Relaxed structures from a DFT study of interstitial H near the interface of orthorhombic HfO2(100) on amorphous Al2O3

They can include metastable forms and reference structures, such as a clean host or a free molecule. Learned potentials proposed many of the starting structures, and made any amorphous part.

A periodic cell (Al54HHf50O181, charge +1), relaxed in r2SCAN:
286
Lattice="11.2608 0 0 0.0512 11.2991 0 0 0 24.4026" pbc="T T T"
O 7.105 3.947 0.011
O 6.169 1.593 0.072
O 1.392 3.416 0.147
O 3.644 8.152 0.129
O 7.544 8.647 0.096
O 4.549 10.727 0.128
O 4.685 4.469 0.217
O 8.607 6.086 0.155
O 10.069 10.051 0.371
O 8.966 2.163 0.498
O 11.105 6.475 0.519
O 1.862 10.979 0.534
Hf 6.426 11.085 0.968
Hf 1.91 1.685 1.133
Hf 8.833 4.227 1.138
Hf 4.154 6.367 1.058
Hf 11.076 8.335 1.271
Hf 5.526 3.038 1.449
Hf 1.079 5.076 1.408
Hf 7.541 7.186 1.502
Hf 3.272 9.699 1.479
Hf 9.856 0.62 1.55
O 3.779 1.802 1.811
O 8.173 10.883 1.976
O 10.612 4.03 2.066
O 1.573 8.566 2.089
O 5.922 6.129 2.206
O 9.425 7.892 2.416
O 0.445 1.137 2.486
O 7.307 3.397 2.536
O 2.812 5.626 2.515
O 5.113 10.178 2.483
O 6.066 1.202 2.669
O 3.885 7.955 2.72
O 1.643 3.377 2.752
O 8.352 5.636 2.774
O 10.578 10.199 2.829
O 0.405 6.378 3.108
O 7.1 8.496 3.115
O 9.386 1.746 3.222
O 4.888 3.913 3.226
O 2.677 10.874 3.151
Hf 4.353 0.638 3.714
Hf 8.796 9.62 3.695
Hf 11.122 2.882 3.762
Hf 6.587 5.105 3.845
Hf 2.138 7.399 3.778
Hf 7.542 1.83 4.066
Hf 3.072 4.066 4.101
Hf 9.857 6.335 4.065
Hf 5.329 8.621 4.086
Hf 0.828 10.847 4.095
O 3.163 1.998 4.617
O 0.954 8.806 4.65
O 7.69 11.055 4.617
O 9.966 4.299 4.655
O 5.433 6.565 4.686
O 0.151 1.284 5.114
O 2.407 5.809 5.115
O 9.183 8.072 5.074
O 4.674 10.364 5.115
O 6.912 3.527 5.169
O 5.777 1.297 5.332
O 1.301 3.535 5.371
O 8.063 5.804 5.353
O 3.549 8.088 5.353
O 10.318 10.328 5.39
O 8.789 2.013 5.828
O 4.311 4.271 5.843
O 11.068 6.538 5.815
O 6.586 8.817 5.814
O 2.067 11.04 5.844
Hf 1.94 1.783 6.38
Hf 8.709 4.067 6.389
Hf 4.21 6.335 6.383
Hf 10.963 8.596 6.371
Hf 6.481 10.862 6.367
Hf 9.942 0.607 6.702
Hf 5.473 2.857 6.727
Hf 0.96 5.116 6.708
Hf 7.735 7.384 6.697
Hf 3.251 9.652 6.725
O 6.05 6.214 7.24
O 3.765 1.682 7.277
O 10.53 3.946 7.286
O 1.526 8.525 7.277
O 8.282 10.757 7.287
O 0.466 1.104 7.72
O 2.735 5.63 7.695
O 9.502 7.915 7.739
O 7.246 3.392 7.753
O 5.048 10.154 7.78
O 6.128 1.13 7.992
O 1.608 3.36 8.014
O 8.42 5.633 7.956
O 3.891 7.905 7.96
O 10.619 10.147 7.984
O 0.386 6.24 8.447
O 9.372 1.733 8.479
O 4.891 3.941 8.48
O 7.157 8.455 8.455
O 2.694 10.736 8.496
Hf 4.372 0.57 9.011
Hf 11.066 2.84 9.015
Hf 6.595 5.128 8.984
Hf 2.114 7.35 8.971
Hf 8.824 9.67 9.033
Hf 3.082 3.993 9.335
Hf 9.84 6.358 9.322
Hf 0.824 10.766 9.272
Hf 7.567 1.835 9.393
Hf 5.362 8.538 9.369
O 5.332 6.49 9.803
O 3.168 1.941 9.899
O 0.915 8.748 9.888
O 7.673 11.101 9.939
O 10.014 4.323 9.976
O 2.412 5.714 10.216
O 0.168 1.185 10.286
O 6.945 3.566 10.35
O 9.244 8.084 10.38
O 8.01 5.85 10.502
O 4.707 10.302 10.479
O 3.493 8.03 10.613
O 10.253 10.381 10.581
O 5.7 1.327 10.662
O 1.288 3.453 10.682
O 6.702 8.848 11.004
O 8.819 2.015 11.156
O 4.309 4.224 11.197
O 11.043 6.576 11.175
O 2.069 10.87 11.165
Hf 1.865 1.551 11.482
Hf 8.584 4.141 11.613
Hf 4.066 6.256 11.584
Hf 10.994 8.705 11.599
Hf 6.483 10.822 11.659
Hf 0.778 5.018 11.864
Hf 7.822 7.384 11.914
Hf 9.967 0.608 12.12
Hf 3.374 9.517 12.057
Hf 5.326 2.744 12.152
O 5.87 6.761 12.319
O 10.39 4.074 12.638
O 8.377 10.635 12.646
O 3.402 1.951 12.704
O 2.341 5.88 12.705
O 1.474 8.497 12.733
O 0.398 1.615 12.903
O 7.077 3.406 12.946
O 8.311 5.685 13.053
O 9.614 8.059 13.075
O 11.026 10.297 13.072
O 6.107 0.945 13.158
O 5.176 9.802 13.163
O 3.787 7.688 13.36
O 7.33 8.224 13.794
O 2.833 10.427 13.841
O 9.388 1.921 13.903
Al 10.919 2.939 13.927
O 1.352 3.847 13.893
Al 5.583 7.755 13.85
Al 2.086 7.138 13.981
Al 8.618 9.475 14.018
Al 2.878 2.865 14.135
O 4.398 3.765 14.092
Al 1.174 9.882 14.116
Al 7.876 2.69 14.323
O 0.286 6.34 14.433
Al 7.616 5.671 14.665
Al 10.083 7.296 14.663
Al 6.353 0.336 14.778
O 5.884 6.053 14.772
Al 4.173 9.943 14.943
Al 4.443 5.126 15.16
O 1.58 8.398 15.219
O 7.732 10.515 15.214
O 2.744 5.807 15.332
O 8.04 4.101 15.393
Al 0.952 4.942 15.373
O 5.179 8.488 15.443
O 9.972 8.992 15.367
O 6.938 1.808 15.473
O 2.355 2.093 15.529
O 10.756 3.843 15.585
O 0.752 10.963 15.558
O 8.811 6.56 15.666
O 5.031 11.296 15.766
Al 1.669 0.88 16.464
O 3.174 9.959 16.477
Al 10.928 9.985 16.488
Al 9.314 3.976 16.636
O 4.405 4.834 16.923
Al 6.024 8.113 16.943
Al 2.206 8.606 16.855
Al 8.124 10.257 16.911
Al 7.26 1.983 17.163
O 1.163 5.252 17.203
O 9.01 2.325 17.281
O 7.776 8.579 17.269
Al 2.914 5.667 17.408
O 6.547 6.432 17.399
O 9.729 10.863 17.395
Al 4.321 10.975 17.449
Al 8.398 6.81 17.546
H 10.719 7.815 17.57
O 7.213 0.287 17.726
O 0.454 1.324 17.72
O 3.095 7.388 17.728
O 0.643 9.077 17.692
O 2.797 0.672 17.838
O 6.373 3.176 17.948
Al 5.883 4.822 17.893
O 10.26 7.032 17.916
O 5.295 9.404 17.867
O 8.863 5.057 17.967
Al 10.042 1.19 18.168
Al 0.283 5.904 18.594
O 4.983 0.218 19.052
Al 1.631 1.079 19.122
O 3.033 5.378 19.27
Al 6.849 0.109 19.446
O 1.181 7.148 19.447
Al 0.381 8.736 19.5
Al 4.983 9.272 19.568
O 1.647 2.853 19.673
O 10.805 4.767 19.709
O 5.823 4.967 19.654
O 7.994 6.819 19.673
Al 3.086 7.247 19.74
O 10.187 2.059 19.766
O 4.984 7.516 19.826
O 3.192 9.216 19.811
O 0.542 10.877 19.827
Al 8.979 5.138 19.924
O 8.717 0.168 19.979
O 9.944 8.85 20.1
Al 3.024 3.887 20.191
O 6.766 1.626 20.339
O 4.416 2.838 20.255
O 8.094 3.683 20.278
Al 6.303 6.492 20.306
O 6.434 9.968 20.338
Al 0.075 3.225 20.375
Al 6.237 3.38 20.409
O 2.683 0.609 20.537
Al 4.401 1.098 20.455
Al 8.557 1.972 20.616
Al 10.154 10.578 20.654
Al 2.157 10.247 20.857
Al 8.954 7.678 21.122
O 0.996 8.932 21.182
O 9.302 5.963 21.542
O 3.085 7.145 21.784
O 2.527 4.274 21.893
O 5.006 0.324 21.954
O 6.439 6.253 22.036
O 7.784 8.706 22.003
O 0.221 2.756 22.078
Al 6.342 10.273 22.093
O 6.178 3.518 22.229
O 8.699 2.055 22.38
O 0.507 6.292 22.43
O 10.292 10.573 22.387
Al 0.34 8.04 22.507
O 5.335 8.867 22.539
O 2.884 10.093 22.474
Al 2.178 5.871 22.629
Al 3.648 8.514 22.813
Al 1.794 2.978 22.89
O 9.875 7.962 22.874
Al 6.626 7.753 23.088
Al 3.708 0.184 23.171
Al 7.227 2.487 23.334
Al 10.031 5.968 23.287
O 2.763 1.627 23.395
Al 10.15 2.458 23.402
Al 6.034 4.976 23.368
Al 8.842 9.559 23.403
O 7.435 10.848 23.388
O 10.014 4.204 23.764
Al 0.299 10.657 23.821
O 0.855 8.917 23.895
O 11.145 1.114 24.212
O 5.904 6.664 24.291
O 2.446 5.831 24.354

A periodic cell (Al54HHf50O181, charge -1), relaxed in r2SCAN:
286
Lattice="11.2608 0 0 0.0512 11.2991 0 0 0 24.4026" pbc="T T T"
O 7.086 3.948 0.012
O 6.165 1.592 0.08
O 3.607 8.157 0.117
O 7.472 8.687 0.129
O 4.488 10.744 0.094
O 1.37 3.405 0.151
O 4.666 4.471 0.231
O 8.579 6.103 0.154
O 10.053 10.048 0.377
O 8.97 2.182 0.521
O 11.082 6.454 0.53
O 1.815 10.957 0.54
Hf 6.406 11.063 0.932
Hf 1.9 1.668 1.12
Hf 8.824 4.24 1.131
Hf 4.127 6.376 1.055
Hf 11.063 8.323 1.214
Hf 1.069 5.068 1.415
Hf 5.52 3.035 1.456
Hf 7.52 7.195 1.502
Hf 3.252 9.704 1.463
Hf 9.849 0.622 1.55
O 3.764 1.806 1.811
O 8.149 10.902 1.966
O 10.598 4.03 2.068
O 1.547 8.552 2.064
O 5.906 6.138 2.216
O 9.429 7.905 2.405
O 0.442 1.148 2.489
O 7.302 3.406 2.536
O 2.809 5.627 2.519
O 5.101 10.179 2.457
O 6.052 1.21 2.679
O 3.868 7.966 2.716
O 1.635 3.387 2.761
O 8.346 5.648 2.776
O 10.559 10.23 2.844
O 0.406 6.36 3.121
O 7.097 8.504 3.121
O 2.668 10.877 3.145
O 9.384 1.752 3.23
O 4.885 3.918 3.228
Hf 4.345 0.644 3.712
Hf 8.788 9.63 3.69
Hf 11.117 2.891 3.765
Hf 6.583 5.116 3.849
Hf 2.125 7.409 3.775
Hf 7.539 1.837 4.067
Hf 3.07 4.079 4.106
Hf 9.855 6.351 4.064
Hf 5.321 8.63 4.084
Hf 0.82 10.863 4.1
O 3.169 2.009 4.619
O 0.951 8.82 4.64
O 7.695 11.065 4.62
O 9.969 4.315 4.653
O 5.431 6.582 4.682
O 0.156 1.301 5.12
O 2.411 5.825 5.113
O 9.187 8.092 5.072
O 4.68 10.375 5.108
O 6.917 3.537 5.164
O 5.783 1.305 5.346
O 8.067 5.82 5.349
O 1.312 3.548 5.383
O 3.549 8.105 5.353
O 10.334 10.345 5.412
O 8.798 2.026 5.83
O 4.32 4.289 5.838
O 11.071 6.557 5.814
O 6.587 8.832 5.812
O 2.076 11.057 5.843
Hf 1.947 1.798 6.394
Hf 8.719 4.082 6.392
Hf 4.219 6.356 6.39
Hf 10.973 8.613 6.384
Hf 6.492 10.875 6.378
Hf 9.954 0.628 6.721
Hf 5.477 2.874 6.735
Hf 0.969 5.138 6.715
Hf 7.747 7.404 6.7
Hf 3.261 9.672 6.734
O 6.066 6.232 7.226
O 3.769 1.703 7.285
O 10.542 3.962 7.282
O 1.538 8.547 7.272
O 8.292 10.782 7.296
O 0.482 1.125 7.727
O 7.254 3.409 7.735
O 2.744 5.655 7.685
O 9.517 7.934 7.742
O 5.058 10.179 7.782
O 8.435 5.654 7.947
O 6.132 1.152 8.01
O 1.617 3.39 8.036
O 3.908 7.929 7.962
O 10.63 10.172 8.007
O 0.403 6.263 8.441
O 7.178 8.484 8.445
O 9.389 1.757 8.484
O 4.898 3.969 8.474
O 2.706 10.756 8.502
Hf 4.38 0.596 9.038
Hf 11.08 2.876 9.041
Hf 6.625 5.142 8.982
Hf 2.132 7.377 8.985
Hf 8.845 9.685 9.057
Hf 9.862 6.367 9.337
Hf 0.841 10.791 9.306
Hf 7.588 1.845 9.405
Hf 3.095 4.019 9.362
Hf 5.391 8.567 9.381
O 5.378 6.519 9.78
O 3.175 1.97 9.916
O 0.939 8.777 9.896
O 9.987 4.329 9.952
O 7.694 11.115 9.95
O 2.474 5.76 10.204
O 0.182 1.225 10.29
O 7.001 3.587 10.313
O 9.275 8.102 10.389
O 8.032 5.878 10.505
O 4.742 10.328 10.48
O 3.54 8.063 10.609
O 10.278 10.4 10.611
O 5.718 1.352 10.686
O 1.299 3.52 10.743
O 6.747 8.863 11
O 11.078 6.587 11.14
O 8.825 2.002 11.171
O 4.38 4.235 11.174
O 2.098 10.925 11.169
Hf 1.848 1.612 11.51
Hf 8.587 4.15 11.623
Hf 4.136 6.275 11.56
Hf 11.009 8.71 11.641
Hf 6.512 10.829 11.685
Hf 7.882 7.399 11.948
Hf 0.79 5.103 12.01
Hf 3.387 9.545 12.063
Hf 9.961 0.615 12.175
Hf 5.299 2.741 12.2
O 5.912 6.798 12.308
O 10.392 4.056 12.619
O 3.393 1.982 12.727
O 2.519 5.808 12.707
O 1.537 8.51 12.68
O 8.405 10.613 12.687
O 0.39 1.623 12.936
O 7.075 3.387 12.928
O 8.29 5.673 13.052
O 9.672 8.046 13.129
O 11.07 10.303 13.089
O 6.112 0.933 13.184
O 5.206 9.807 13.153
O 3.818 7.73 13.364
O 7.361 8.209 13.812
O 9.381 1.95 13.928
Al 2.133 7.127 13.92
Al 5.609 7.768 13.852
O 2.853 10.422 13.858
Al 10.922 2.977 13.954
O 1.349 3.843 13.965
O 0.379 6.273 13.953
O 4.397 3.786 14.113
Al 8.682 9.419 14.073
Al 2.871 2.89 14.18
Al 1.192 9.889 14.156
Al 7.86 2.719 14.338
Al 7.63 5.755 14.689
Al 6.375 0.316 14.806
O 5.872 6.078 14.753
Al 10.32 7.246 14.852
Al 4.194 9.918 14.957
Al 4.413 5.177 15.156
O 1.531 8.364 15.185
O 7.766 10.507 15.236
O 2.707 5.865 15.335
O 7.982 4.144 15.388
Al 0.862 5.128 15.42
O 5.247 8.503 15.447
O 9.996 9.011 15.404
O 6.937 1.807 15.48
O 2.452 1.984 15.516
O 10.699 3.95 15.545
O 0.763 10.928 15.613
O 8.831 6.598 15.695
O 5.049 11.265 15.787
H 11.213 6.581 16.133
Al 1.681 0.862 16.481
O 3.193 9.872 16.465
Al 9.276 4.033 16.606
Al 10.965 9.922 16.571
O 4.424 4.853 16.908
Al 2.172 8.552 16.864
Al 8.19 10.272 16.93
Al 6.086 8.118 16.953
Al 7.277 1.984 17.168
O 9.027 2.354 17.213
O 1.234 5.037 17.291
O 7.818 8.61 17.319
O 6.597 6.445 17.396
O 9.786 10.888 17.437
Al 2.92 5.6 17.488
Al 4.313 10.922 17.457
Al 8.51 6.864 17.616
O 7.281 0.298 17.748
O 0.497 1.423 17.701
O 3.061 7.336 17.74
O 0.703 9.095 17.774
O 2.772 0.583 17.857
O 6.394 3.186 17.94
Al 5.915 4.841 17.871
O 5.296 9.365 17.889
O 8.873 5.063 17.971
Al 10.092 1.256 18.104
O 10.24 7.087 18.336
Al 0.225 5.8 18.557
O 5.027 0.249 18.992
Al 1.639 1.088 19.152
O 3.129 5.338 19.312
Al 11.29 8.286 19.293
Al 6.867 0.086 19.457
O 1.206 6.954 19.475
O 5.825 4.946 19.637
Al 4.957 9.212 19.58
O 10.114 2.063 19.72
O 1.644 2.835 19.734
O 10.773 4.699 19.743
O 7.911 6.812 19.718
Al 3.036 7.224 19.733
O 3.184 9.183 19.815
Al 8.978 5.141 19.923
O 4.942 7.475 19.856
O 0.525 11.151 19.951
O 8.664 0.139 20.109
O 9.78 8.891 20.127
Al 3.019 3.871 20.229
O 6.733 1.621 20.345
O 4.41 2.825 20.276
O 8.077 3.684 20.301
Al 6.252 6.457 20.324
O 6.387 9.951 20.338
Al 4.434 1.077 20.419
Al 0.038 3.168 20.374
Al 6.225 3.375 20.398
O 2.746 0.564 20.511
Al 8.528 1.949 20.623
Al 10.197 10.572 20.646
Al 2.035 10.216 20.729
O 0.819 8.902 20.958
Al 8.848 7.685 21.107
O 9.267 5.986 21.547
O 3.017 7.155 21.798
O 2.496 4.276 21.925
O 4.993 0.308 21.951
O 7.711 8.702 22.043
O 0.179 2.734 22.088
O 6.371 6.25 22.062
Al 6.317 10.259 22.085
O 6.143 3.525 22.231
O 8.667 2.062 22.397
O 0.456 6.322 22.434
Al 0.273 8.082 22.396
O 2.758 10.079 22.41
O 10.277 10.55 22.4
O 5.267 8.879 22.549
Al 2.119 5.881 22.634
Al 3.567 8.531 22.792
Al 1.755 2.965 22.885
O 9.826 7.971 22.9
Al 3.637 0.152 23.09
Al 6.553 7.766 23.104
Al 7.186 2.494 23.317
Al 10.005 5.991 23.271
O 2.715 1.604 23.39
Al 10.12 2.462 23.409
Al 6.003 4.974 23.375
Al 8.821 9.563 23.395
O 7.409 10.853 23.383
O 9.989 4.218 23.759
O 0.827 8.902 23.82
Al 0.276 10.651 23.796
O 11.119 1.109 24.214
O 5.881 6.67 24.318
O 2.417 5.83 24.361

A periodic cell (Al54HHf50O181, charge +1), relaxed in r2SCAN:
286
Lattice="11.2608 0 0 0.0512 11.2991 0 0 0 24.4026" pbc="T T T"
O 6.176 1.579 0.103
O 7.081 3.952 0.066
O 3.613 8.154 0.109
O 7.462 8.691 0.121
O 4.494 10.729 0.089
O 1.393 3.405 0.171
O 4.661 4.463 0.232
O 8.582 6.107 0.159
O 10.046 10.057 0.369
O 8.915 2.174 0.472
O 11.082 6.459 0.532
O 1.81 10.957 0.542
Hf 6.401 11.047 0.934
Hf 4.126 6.368 1.047
Hf 1.898 1.66 1.132
Hf 8.823 4.252 1.139
Hf 11.053 8.334 1.209
Hf 1.066 5.066 1.415
Hf 9.833 0.627 1.543
Hf 5.517 3.027 1.459
Hf 7.511 7.2 1.496
Hf 3.242 9.697 1.456
O 3.761 1.795 1.827
O 8.145 10.895 1.969
O 10.594 4.014 2.067
O 1.535 8.547 2.064
O 5.897 6.148 2.22
O 9.421 7.906 2.405
O 0.426 1.147 2.492
O 2.802 5.625 2.52
O 5.086 10.175 2.461
O 7.296 3.404 2.559
O 6.048 1.2 2.686
O 3.854 7.962 2.716
O 1.626 3.382 2.769
O 8.336 5.651 2.779
O 10.552 10.229 2.832
O 0.393 6.345 3.132
O 7.085 8.505 3.123
O 2.653 10.873 3.143
O 9.366 1.752 3.221
O 4.876 3.917 3.236
Hf 4.331 0.642 3.701
Hf 8.779 9.63 3.68
Hf 11.102 2.889 3.762
Hf 6.571 5.113 3.841
Hf 2.11 7.402 3.767
Hf 7.521 1.839 4.063
Hf 3.057 4.075 4.1
Hf 9.841 6.351 4.062
Hf 5.305 8.625 4.074
Hf 0.806 10.86 4.088
O 3.151 2.006 4.623
O 0.934 8.813 4.643
O 7.683 11.061 4.623
O 9.946 4.312 4.66
O 5.417 6.575 4.692
O 0.138 1.294 5.12
O 2.394 5.821 5.12
O 9.169 8.089 5.076
O 4.665 10.368 5.108
O 6.897 3.54 5.182
O 5.764 1.305 5.34
O 1.285 3.547 5.38
O 8.046 5.82 5.364
O 3.53 8.099 5.355
O 10.314 10.341 5.402
O 8.779 2.028 5.834
O 11.05 6.553 5.824
O 6.564 8.824 5.822
O 2.056 11.05 5.847
O 4.295 4.284 5.852
Hf 1.93 1.793 6.376
Hf 8.694 4.081 6.385
Hf 4.199 6.349 6.377
Hf 10.952 8.607 6.367
Hf 6.475 10.869 6.357
Hf 9.931 0.622 6.702
Hf 5.461 2.869 6.72
Hf 0.95 5.133 6.702
Hf 7.72 7.402 6.697
Hf 3.243 9.665 6.718
O 6.036 6.236 7.25
O 3.756 1.694 7.279
O 10.514 3.971 7.292
O 1.514 8.544 7.284
O 8.274 10.764 7.29
O 0.457 1.117 7.727
O 2.723 5.649 7.698
O 9.487 7.933 7.747
O 7.232 3.412 7.763
O 5.04 10.17 7.782
O 6.124 1.145 7.991
O 1.595 3.379 8.012
O 8.403 5.653 7.976
O 3.887 7.923 7.969
O 10.607 10.161 8.001
O 9.359 1.757 8.481
O 4.883 3.962 8.486
O 0.373 6.26 8.458
O 7.148 8.478 8.481
O 2.69 10.741 8.507
Hf 4.372 0.582 9.003
Hf 11.049 2.873 9.005
Hf 6.577 5.153 8.99
Hf 2.113 7.363 8.966
Hf 8.815 9.685 9.034
Hf 3.071 4.007 9.327
Hf 9.825 6.382 9.321
Hf 0.82 10.771 9.271
Hf 7.543 1.876 9.379
Hf 5.345 8.562 9.378
O 5.316 6.515 9.815
O 3.159 1.953 9.879
O 0.907 8.742 9.899
O 7.694 11.13 9.941
O 10.004 4.361 9.982
O 2.403 5.728 10.213
O 0.148 1.204 10.281
O 6.937 3.605 10.363
O 9.231 8.108 10.406
O 7.994 5.902 10.536
O 4.712 10.326 10.487
O 3.479 8.063 10.636
O 10.304 10.377 10.618
O 5.701 1.353 10.657
O 1.28 3.467 10.675
O 8.818 2.081 11.132
O 6.682 8.853 11.056
O 4.285 4.227 11.209
O 11.02 6.599 11.209
O 2.044 10.87 11.186
Hf 1.884 1.563 11.457
Hf 8.573 4.197 11.633
Hf 4.045 6.267 11.573
Hf 11.011 8.676 11.595
Hf 6.499 10.855 11.661
Hf 0.775 5.02 11.874
Hf 7.81 7.412 11.948
Hf 9.985 0.713 12.008
Hf 3.397 9.559 12.094
Hf 5.338 2.765 12.171
O 5.855 6.697 12.35
O 10.38 4.08 12.639
O 8.432 10.705 12.593
O 3.415 1.908 12.687
O 2.32 5.932 12.69
O 1.42 8.546 12.804
O 0.419 1.614 12.871
O 7.094 3.442 12.958
O 6.186 0.984 13.143
O 8.321 5.733 13.102
O 9.565 8.138 13.137
O 5.185 9.916 13.182
O 10.907 10.339 13.248
O 3.775 7.709 13.374
O 9.419 1.906 13.848
O 1.365 3.85 13.823
Al 10.94 2.932 13.916
Al 5.484 7.511 13.949
O 7.193 8.075 13.904
Al 9.282 9.842 13.947
O 2.837 10.415 13.88
Al 2.079 7.127 14.034
Al 2.86 2.823 14.107
O 4.403 3.683 14.096
Al 1.19 9.863 14.22
Al 7.913 2.67 14.302
O 0.294 6.338 14.444
H 7.304 8.842 14.492
Al 6.447 0.253 14.724
Al 7.657 5.645 14.743
Al 10.098 7.308 14.717
O 5.873 5.911 14.813
Al 4.22 9.916 14.956
O 7.895 10.392 15.108
Al 4.419 5.002 15.216
O 2.754 5.747 15.297
O 1.647 8.375 15.295
O 7.065 1.702 15.438
O 8.114 4.058 15.397
Al 0.982 4.917 15.372
O 10.155 8.989 15.411
O 2.281 2.121 15.513
O 5.202 8.416 15.471
O 10.8 3.799 15.565
O 0.793 10.938 15.641
O 8.855 6.566 15.717
O 5.145 11.234 15.756
Al 1.647 0.92 16.509
O 3.255 9.939 16.49
Al 11.059 9.906 16.643
Al 9.377 3.895 16.664
Al 2.287 8.604 16.944
Al 8.219 10.196 16.878
O 4.386 4.769 16.965
Al 6.044 8.06 17.008
Al 7.329 1.92 17.132
O 1.171 5.204 17.2
O 9.067 2.253 17.307
O 7.797 8.549 17.262
O 6.603 6.378 17.41
O 9.794 10.792 17.424
Al 4.369 10.981 17.45
Al 2.915 5.614 17.505
Al 8.528 6.831 17.637
O 7.276 0.215 17.666
O 3.158 7.334 17.747
O 2.822 0.688 17.823
O 0.454 1.342 17.765
O 6.438 3.16 17.818
O 0.82 9.145 17.846
Al 5.904 4.779 17.893
O 5.321 9.375 17.904
O 9.017 5.041 17.962
O 10.302 7.164 18.207
Al 10.053 1.112 18.295
Al 0.205 5.842 18.553
O 5.074 0.3 18.972
Al 1.661 1.103 19.152
O 3.127 5.335 19.312
Al 0.072 8.308 19.297
Al 6.901 0.098 19.396
O 1.235 6.968 19.452
Al 5.009 9.196 19.599
O 1.697 2.856 19.725
O 5.844 4.889 19.654
O 7.969 6.776 19.687
O 10.192 2.149 19.788
O 10.832 4.76 19.787
Al 3.073 7.217 19.761
O 5.003 7.454 19.847
O 3.232 9.172 19.833
O 8.826 0.206 19.875
Al 9.026 5.127 19.952
O 0.548 11.152 19.962
O 9.8 8.874 20.122
Al 3.075 3.87 20.244
O 6.825 1.605 20.328
O 4.46 2.815 20.322
O 8.092 3.703 20.306
Al 6.298 6.412 20.315
O 6.447 9.983 20.322
Al 4.449 1.068 20.416
Al 0.12 3.228 20.411
O 2.77 0.554 20.487
Al 6.267 3.35 20.488
Al 8.598 1.994 20.613
Al 10.241 10.553 20.643
Al 2.064 10.213 20.73
O 0.834 8.909 20.962
Al 8.875 7.678 21.126
O 9.276 5.981 21.567
O 3.036 7.157 21.786
O 5.005 0.302 21.939
O 2.547 4.289 21.934
O 7.718 8.69 22.032
O 0.245 2.775 22.117
O 6.395 6.223 22.056
Al 6.328 10.268 22.077
O 6.221 3.48 22.29
O 8.729 2.049 22.379
O 0.471 6.326 22.432
Al 0.286 8.083 22.401
O 2.77 10.085 22.411
O 10.26 10.559 22.39
O 5.279 8.875 22.514
Al 2.135 5.889 22.633
Al 3.581 8.538 22.787
Al 1.817 2.987 22.913
O 9.837 7.976 22.897
Al 3.657 0.155 23.091
Al 6.554 7.753 23.088
Al 10.02 5.994 23.287
O 2.744 1.606 23.406
Al 7.299 2.461 23.41
Al 10.165 2.476 23.395
Al 6.022 4.951 23.389
Al 8.818 9.566 23.391
O 7.42 10.859 23.37
O 9.997 4.221 23.775
O 0.827 8.915 23.82
Al 0.272 10.662 23.795
O 11.118 1.119 24.224
O 5.883 6.662 24.309
O 2.414 5.832 24.361
